First-principles data

| Compound | Space group | System | Theory | Result |
|---|---|---|---|---|
| tetragonal Al3Ag | I4/mmm, No. 139 | - | AM05 | average volume per atom 16.4 Å^3/atom |
| tetragonal Pb2SnLa | P4/mmm, No. 123 | - | WC | isotropic aggregate V_P 3.043 km/s; polycrystalline transverse sound velocity 1.601 km/s; elastic-constant Debye temperature T_D 174.0 K |
| antiperovskite Ca3NSb | - | -3% biaxial strain in the (111) plane | PET-OMAD-S (machine-learned potential) | elastic strain energy 19.39 meV/atom; direction-averaged in-plane stress σ_ip (positive for tension) -4.922 GPa |
| cubic HfTa3C4 | Pm-3m, No. 221 | - | PET-MAD-S 1.6 (machine-learned potential) | isotropic aggregate V_P 5.683 km/s; polycrystalline transverse sound velocity 3.283 km/s; elastic-constant Debye temperature T_D 482.6 K |